crystal, symmetry, case, theory, surface energy σ [J/m2]
tetragonal Cd₁₅Ge₈P₃₂PdSi₈ (110) surface, P4̄, -, DFT (r2SCAN), 0.76
orthorhombic Ba₆Cu₆La₃O₂₅Ta₃ (001) surface, Pmmm, -, DFT (r2SCAN), 1.25
tetragonal HfNiPd (111) surface, P4/nmm, no spin, DFT (r2SCAN), 1.77
orthorhombic Al₆Fe₅Mn (100) surface, Cmmm, -, DFT (r2SCAN), 1.91